Within PET-OMAD-S (machine-learned potential), WMo2 in P-3m1 (+2.4% uniaxial strain along [0001], other dimensions held) is found to have a wavenumber of the lowest-lying optical phonon at the Brillouin zone centre (negative if imaginary) of 173.9 cm^-1.